Formula	Symmetry	Theory	Theoretical bandgap energy [eV]
Al8P3As4Sb	Pm	HSE06	1.32
rhombohedral Re1 V1 Zr2	R-3m	HSE06	0.00